Computed values

Task: estimate the HSE06 hybrid DFT result for orthorhombic silicon difluoride (space group Cmcm).
Answer: net magnetization 0.00 μB per atom

Q: What does optB86b-vdW give for trigonal beryllium perrhenate (space group P-3m1)?
A: The net magnetization is 0.00 μB per atom.